Compound, Symmetry, System, Functional, Remark, Result
Ni4PdIrGe4Si2, No. 107, "+2.4% biaxial strain in the (100) plane, other dimensions held", r²SCAN, -, mean density of states in a window of roughly ±0.4 eV centred on EF 0.472 states/eV per atom; E(ε) − E(0) 17.03 meV/atom; avg. in-plane stress (+ = tension) 7.677 GPa
AuCu2Ba4, No. 2, P-1 order, optB88-vdW, -, mean density of states in a window of roughly ±0.4 eV centred on EF 0.702 states/eV per atom
Fe2PuSi2, No. 139, -, r²SCAN, not the ground state; doubtful: it relaxed to a cell whose proportions differ from the given one's by over 8%, mean density of states in a window of roughly ±0.4 eV centred on EF 0.954 states/eV per atom; spin polarization near the Fermi level -11.40 %; maximum local spin moment 4.760 Bohr magnetons
Rh3IrMo8Nb4, No. 8, +1.5% biaxial strain in the (001) plane, r²SCAN, -, mean density of states in a window of roughly ±0.4 eV centred on EF 1.043 states/eV per atom; E(ε) − E(0) 11.18 meV/atom; avg. in-plane stress (+ = tension) 7.332 GPa
PdCoO3, No. 161, R3 order with 100% unlike pairs, PBEsol, -, mean density of states in a window of roughly ±0.4 eV centred on EF 0.615 states/eV per atom; energy per atom referenced to the R-3 atomic arrangement 35.68 meV/atom
Ga6Ni5Mn, No. 71, +1% biaxial strain in the (001) plane, PBEsol, not the ground state, mean density of states in a window of roughly ±0.4 eV centred on EF 0.564 states/eV per atom; spin polarization near the Fermi level -5.12 %; maximum local spin moment 1.966 Bohr magnetons; E(ε) − E(0) 1.684 meV/atom; avg. in-plane stress (+ = tension) 2.244 GPa
niobium diselenide, No. 194, -, r2SCAN+D3(BJ), -, mean density of states in a window of roughly ±0.4 eV centred on EF 0.606 states/eV per atom
Sc5LuSiSe3S2, No. 8, -, r²SCAN, -, mean density of states in a window of roughly ±0.4 eV centred on EF 0.433 states/eV per atom
Cu3SbS4, Amm2, Imm2 order, HSE06, doubtful: a label or description may not fit the structure that was computed, mean density of states in a window of roughly ±0.4 eV centred on EF 0.323 states/eV per atom
Mn5HgSe3Te3, P3m1, -, r²SCAN, -, mean density of states in a window of roughly ±0.4 eV centred on EF 0.070 states/eV per atom; spin polarization near the Fermi level -15.56 %; maximum local spin moment 4.490 Bohr magnetons
NbLa3Sb5, No. 193, -, r²SCAN, doubtful, mean density of states in a window of roughly ±0.4 eV centred on EF 0.553 states/eV per atom
dichromium phosphide, No. 225, -, LDA+U+SOC, -, mean density of states in a window of roughly ±0.4 eV centred on EF 0.598 states/eV per atom; maximum local spin moment 3.146 Bohr magnetons; maximum magnitude of the site-projected orbital moment 0.007 Bohr magnetons
ZrPt5Co2, I4/mmm, spins alternating (001) planes, r²SCAN, -, mean density of states in a window of roughly ±0.4 eV centred on EF 0.728 states/eV per atom; maximum local spin moment 2.235 Bohr magnetons; ΔE vs. the FM-initialized calculation 22.23 meV per Co atom
Cu4Pd4La3, No. 71, +1% uniaxial strain along [100], PBEsol, -, mean density of states in a window of roughly ±0.4 eV centred on EF 0.454 states/eV per atom; E(ε) − E(0) 0.505 meV/atom; tension-positive uniaxial stress 0.904 GPa
4Hb-tantalum disulfide, -, +0.5% biaxial strain in the (0001) plane, r2SCAN+D3(BJ), -, mean density of states in a window of roughly ±0.4 eV centred on EF 0.512 states/eV per atom; E(ε) − E(0) 0.752 meV/atom; avg. in-plane stress (+ = tension) 1.253 GPa
Pt3Pd3Ge8, No. 10, -, r2SCAN+rVV10, -, mean density of states in a window of roughly ±0.4 eV centred on EF 0.336 states/eV per atom
SnCdAg2Se4, No. 40, -, SCAN+rVV10, -, mean density of states in a window of roughly ±0.4 eV centred on EF 0.321 states/eV per atom
Sb6SeS5, No. 1, at 1 GPa, TASK, -, mean density of states in a window of roughly ±0.4 eV centred on EF 0.071 states/eV per atom
Sr2Ca2Ga3GeN4, Pm, on the lattice of Sr2Ca2Si3GeN4, LDA, -, mean density of states in a window of roughly ±0.4 eV centred on EF 0.176 states/eV per atom
AuNi4Mn, No. 2, on the lattice of MnPd4Au, PBEsol, -, mean density of states in a window of roughly ±0.4 eV centred on EF 1.723 states/eV per atom; spin polarization near the Fermi level -34.35 %; maximum local spin moment 3.931 Bohr magnetons
HfScIr2, P42/mmc, +3.6% uniaxial strain along [100], HSE06, "doubtful: the cells may differ in a second way, such as a distortion that only some of them made, so their differences needn't come from the stated change", mean density of states in a window of roughly ±0.4 eV centred on EF 0.410 states/eV per atom
La3TiAl2O9, P-3m1, at 6 GPa, EV93, -, mean density of states in a window of roughly ±0.4 eV centred on EF 0.325 states/eV per atom; spin polarization near the Fermi level 60.65 %; maximum local spin moment 0.663 Bohr magnetons
Zn4ScZr, No. 186, -, r²SCAN, -, mean density of states in a window of roughly ±0.4 eV centred on EF 0.875 states/eV per atom; G_Hill 60.91 GPa; VRH Young's modulus 152.5 GPa; elastic tensor component C11 185.4 GPa; elastic tensor component C12 69.28 GPa; elastic tensor component C13 56.94 GPa
La2YNi9, R-3m, -, r²SCAN, -, mean density of states in a window of roughly ±0.4 eV centred on EF 0.928 states/eV per atom